harmonic transition-state theory on RPBE//rev-vdW-DF2 predicts that the reaction Ru(cymene)(chd)* → Ru(cyclo[CH2CHCHCHCHCH])(cymene)* + H* on Ru(0001) precovered with 5.7 CO per nm² (1.59 nm² cell, chd: 1,3-cyclohexadiene, cymene: p-cymene) (remark: any barrier to entering the layer is left out; may be too fast, as any rise to the separated fragments isn't counted) has a log10 of the reactive uptake coefficient at 300 °C, excluding site blocking by the layer of -23.6. r2SCAN+rVV10 gives the ligand transfer O* + GeF4 → O-GeF3* + F*, which hands F to a top Mg atom (originally bonded to 5 O) on MgO (100) surface, no adsorbates (1.41 nm² surface cell) (remark: the saddle may be that of another motion) a Bader charge of the reacting Mg atom at the transition state of 1.76 e, a Bader charge of the reacting O atom at the transition state of -1.47 e, a Bader charge of the reacting Ge atom at the transition state of 2.61 e and a Bader charge of the reacting F atom at the transition state of -0.92 e. r2SCAN+rVV10//rev-vdW-DF2 predicts that *CH3CH(CH3)OH → *CH3C(CH3)OH + *H on PF3*-precovered Mo(110), 3.6 PF3* nm⁻² (surface cell area 1.12 nm²) (remark: the same calculation in rev-vdW-DF2 missed its lab check on clean surfaces' barriers) has an activation energy from the adsorbed reactant of 0.92 eV and a ΔETS relative to the clean surface (gas-phase reference for both) of -0.27 eV. PBEsol gives Zn and Zr co-doped wurtzite Al0.75Sc0.25N (8.33% and 8.33% of cation sites, respectively) (fully relaxed, one Al28Sc12Zr4Zn4N48 SQS, uniform switching through the layered hexagonal (P6_3/mmc) structure) (remark: the same calculation in r2SCAN+rVV10 missed its lab check; real films switch at far lower fields) an intrinsic coercive field from the maximum slope of the switching path, forward of 8.0 MV/cm and an intrinsic switching field from the maximum slope of the energy path, backward of 7.7 MV/cm. r2SCAN on HSE06 geometries predicts that a pair made of an In-for-Hf substitution and a N-for-O substitution in baddeleyite-type hafnium oxide (charge +3, spin 1/2, on the O site with 3 Hf at a mean 2.08 Å, about C1 symmetry, nucleus: Hf with 7 O at 2.02 to 2.24 Å and 1 N at 2.58 Å, 2.58 Å from the atom with the most spin) (remark: the isotropic part lacks core polarization) has an isotropic hyperfine coupling constant of ¹⁷⁷Hf of 15.9 MHz and a ¹⁷⁷Hf dipolar HFC A_dip (A∥ = A_iso + 2A_dip) of 1.03 MHz. r²SCAN gives a Pt-for-Ga substitution in gallium arsenide (energetically preferred configuration in each charge state) (remark: the spin is unsure) a lowest principal value of the elastic dipole tensor for q = +1, EF = E_VBM (positive = expansive) of -3.2 eV, a middle eigenvalue of the elastic dipole tensor, charge state +1, EF at the valence band maximum (positive for lattice expansion) of -3.2 eV and a highest principal component of the elastic dipole tensor, P_max (charge state +1, Fermi level at the valence band maximum, positive for expansion of the host) of 6.1 eV. r²SCAN predicts that an O atom (bonded to 1 In and 3 Zn; 2.87 Å from the defect) at an O vacancy with one H 3.4 Å away (charge -1; as H on metal; the missing O was bonded to 3 In and 1 Zn; the metals nearest to the vacant site are In at 1.7 Å, Zn at 2.0 Å, Zn at 2.2 Å, Zn at 2.7 Å and Zn at 3.0 Å) in amorphous In-Zn oxide (In:Zn = 1:3) (remark: not checked against measurements; a learned potential made the glass; it may ionize in a larger cell; metals trap two of the electrons, and in HSE06 such forms are almost never as stable as charge +1; without the cell's charged background, about 0.2 eV higher per unit of positive charge; with the core hole its sign may differ) has an O 1s binding energy shift in the initial-state approximation, relative to the O mean in the pristine film of 0.10 eV and an initial-state O 1s core-level shift (CLS) from the same atom's binding energy in the pristine structure of -0.05 eV. HSE06 on r2SCAN geometries predicts that an O atom (bonded to 4 In; 3.75 Å from the defect) at interstitial H (charge +1; as a hydroxyl; nearest metals In at 2.4 Å, In at 2.6 Å, Zn at 2.8 Å, In at 2.8 Å and In at 2.8 Å) in non-crystalline In-Zn oxide of metal composition In:Zn = 5:1 (remark: such values missed their lab check; a learned potential made the glass; the sign means little, as η is near 1) has an oxygen-17 quadrupolar coupling C_Q of 1.99 MHz.